[r²SCAN] Sm3NiAl3Si2 (P-62m), (11-20) surface plane, ISPIN = 1: surface energy γ = 1.26 J/m2
[r²SCAN+rVV10] KGaSe2 (I-4m2), (112) surface plane: surface energy γ = 0.49 J/m2
[r²SCAN] Zn2Be3Si5N10 (I-4), (310) surface plane: surface energy γ = 2.45 J/m2
[r²SCAN+rVV10] Ag2PbBeS4 (I-4), (102) surface plane (remark: perhaps lowered by a distortion): surface energy γ = 0.56 J/m2
[r²SCAN+U] Ni11Mn3O16 (C2/m), (111) surface plane: surface energy γ = 1.11 J/m2
[r²SCAN] Zn8Be8Ge16PN31 (P1), (101) surface: surface energy γ = 1.90 J/m2
[r²SCAN] C51S (R3), (10-11) surface plane (remark: may be polar): surface energy γ = 3.01 J/m2
[r²SCAN+rVV10] Li2Mo3Te4 (P-1), (010) surface plane: surface energy γ = 0.45 J/m2
[r²SCAN] BaCaSiO4 (P212121), (001) surface plane: surface energy γ = 0.82 J/m2
[r²SCAN+rVV10] Ta2W2O11 (C2/m), (001) surface plane: surface energy γ = 0.85 J/m2
[r²SCAN] Ra2RhH6 (Fm-3m), (551) surface plane: surface energy γ = 0.52 J/m2
[r²SCAN] Nb3Co2NiSi3 (Pnma), (101) surface: surface energy γ = 2.76 J/m2
[r²SCAN] V2AlC MAX phase (P63/mmc), (20-21) surface: surface energy γ = 2.44 J/m2
[r²SCAN] La3Si2O (C2/c), (110) surface plane: surface energy γ = 0.75 J/m2
[r²SCAN+rVV10] Se5S (P1), (1-11) surface plane: surface energy γ = 0.21 J/m2
[r²SCAN] NbGa2Al (I4/mmm), (001) surface plane: surface energy γ = 1.85 J/m2